{"compound": "(111) face of bare platinum", "system": "ordered monolayer of the carboxylic acid C3H6O2 (R-COOH → RCOO* + ½ H2, R = ethyl), 3.75 molecules per nm², 1 per cell", "method": "optB88-vdW on rev-vdW-DF2 geometries", "remark": "not checked against measurements", "ΔE_rxn per molecule (vs uncoated surface + gas, negative if favourable) [eV]": -0.52}
{"compound": "amorphous In-Ga-Zn-O (In:Ga:Zn = 5:1:6)", "system": "In atom (bonded to 7 O; 3.86 Å from the defect) at interstitial H (charge +1; as a hydroxyl; nearest metals Zn at 2.2 Å, In at 2.5 Å, Zn at 2.5 Å, In at 2.5 Å and In at 2.6 Å)", "method": "r2SCAN", "remark": "such values missed their lab check, which had only other elements; a learned potential made the glass", "C_Q (e²qQ/h) of ¹¹⁵In [MHz]": 133, "η (EFG)": 0.78}
{"compound": "reaction Ni(CH2CHCH2)(Cp)* → Ni(CH2CHCH2)* + (Cp)* on Ni/Si-terminated NiSi(111) precovered with 2.6 Si per nm²", "system": "1.16 nm² cell", "method": "harmonic transition-state theory on optB88-vdW//rev-vdW-DF2", "remark": "the same calculation in rev-vdW-DF2 missed its lab check on clean surfaces' barriers; DFT didn't follow the whole path; may be too fast, as any rise to the separated fragments isn't counted", "log10(kf/s⁻¹) at 200 °C": 4.4, "log10(kf/s⁻¹) at 300 °C": 5.9, "log10(kf/s⁻¹) at 400 °C": 7.1}
{"compound": "α-quartz germanium oxide", "space_group": "P3121, No. 152", "system": "defect pair of a F atom occupying an O lattice site and an Y atom occupying a Ge lattice site, charge -2, atom: Y with 4 O at 2.11 to 3.01 Å and 1 F at 2.23 Å, part of the defect", "method": "HSE06 ΔSCF on r2SCAN geometries", "remark": "such values missed their lab check, which had only other elements", "Y 3d BE shift referenced to the yttrium-on-germanium defect with charge -1 [eV]": -0.35}
{"compound": "hydroxylated hexagonal La2O3(0001), with 10.0 OH per nm²", "system": "surface O atom (bonded to H and 2 La; accepting an H bond from N; 0.1 Å above the adsorbate-free surface's top heavy atom) beside intact adsorbed aniline, coverage 0.83 per nm²", "method": "r2SCAN on r2SCAN+rVV10 geometries", "remark": "one of several forms of this termination; the surface is metastable, as it has a lower form; a bond of the surface opens; a little less sure, as it converged slowly", "net Bader charge of the core-ionized oxygen atom, core-hole charge included [e]": -0.82}
{"compound": "NH3 on the (211) surface of rhodium precovered with 5.6 chlorine atoms per nm²", "system": "1.07 nm² cell", "method": "r2SCAN+rVV10//rev-vdW-DF2", "remark": "the same calculation in rev-vdW-DF2 missed its lab check on clean surfaces; the slab's lower magnetic state isn't used", "adsorbate binding energy (negative = attractive) [eV]": -1.60, "E_ads − E_ads(clean surface), positive if weaker [eV]": -0.28}
{"compound": "the gas-phase protolysis CuCl + CH3CH2OH → Cu(CH3CH2O) + HCl", "method": "r2SCAN-D4//ωB97X-D3(BJ)", "remark": "the same calculation in ωB97M-V missed its lab check on transition metals' reaction enthalpies", "reaction enthalpy ΔHr (298 K) [kJ/mol]": 108.6}
{"compound": "hexagonal gallium(III) nitride", "system": "Rh interstitial, charge +1, spin 1, about C3v symmetry, nucleus: N with 4 Ga at 1.94 to 1.95 Å, 5.52 Å from the atom with the most spin, mean of 3 alike", "method": "HSE06", "smallest-magnitude principal value of the ¹⁴N hyperfine tensor [MHz]": 1.02, "principal component of A(¹⁴N) with the second-largest magnitude [MHz]": 1.02, "A(¹⁴N) principal value (largest in magnitude) [MHz]": 1.58, "core spin-polarisation contribution to the ¹⁴N Fermi contact term [MHz]": -0.14}
{"compound": "O vacancy near the a-Al2O3/monolayer-WSe2 interface", "system": "4.3 Å into the amorphous Al2O3 from interface 2, at a site bonded to 3 Al", "method": "HSE06+D3(BJ)", "remark": "one site in one model; one charge is only metastable; includes a wider rearrangement of the stack; the defect moves or rebonds away from this site; not converged with the cell's size; a lower structure may be missing; this method missed its lab check", "+2/+1 transition energy above the valence-band top of single-layer WSe2 [eV]": 2.98, "(+2/+1) transition level below the conduction band minimum of monolayer WSe2 [eV]": -1.23, "(+2/+1) charge transition level above the VBM of amorphous Al2O3 [eV]": 5.27, "E_CBM(a-Al2O3) − ε(+2/+1) [eV]": 0.17}
{"compound": "bixbyite In2O3", "space_group": "Ia-3", "system": "interstitial O next to interstitial O, charge -2, C1 symmetry, local vibrational mode: the 3rd highest of 5", "method": "RPBE at r2SCAN's lattice", "remark": "its lab check passed, but had no case like this", "harmonic frequency calculated in the 80-atom host supercell with one k-point [cm^-1]": 701}
{"compound": "purple gold (AuAl2)", "space_group": "Fm-3m, No. 225", "system": "fluorite-type structure, in shear on (111) along [11-2], other stresses relaxed", "method": "r2SCAN", "strain normal to the shear plane at 1.4% shear strain [%]": 0.0, "strain normal to the shear plane at 3.5% shear strain [%]": -0.1, "strain normal to the shear plane at 7% shear strain [%]": -0.5, "strain normal to the shear plane at 10.5% shear strain [%]": -0.9, "strain normal to the shear plane at 14% shear strain [%]": -1.4, "strain normal to the shear plane at 17.5% shear strain [%]": -1.8}
{"compound": "the reaction 3 Hf(N(CH3)2)4(g) + SiCl4(g) → Hf2Si(s) + HfCl4(g) + 12 CH3NCH2(g) + 6 H2(g)", "method": "RPBE//rev-vdW-DF2", "remark": "this method missed its lab check, putting depositions too far uphill", "ΔE_elec of reaction [eV]": 12.28, "reaction free energy at 200 °C with each gas at 1 bar [eV]": 0.12, "reaction free energy at 300 °C with each gas at 1 bar [eV]": -1.99, "reaction free energy at 400 °C with each gas at 1 bar [eV]": -4.11}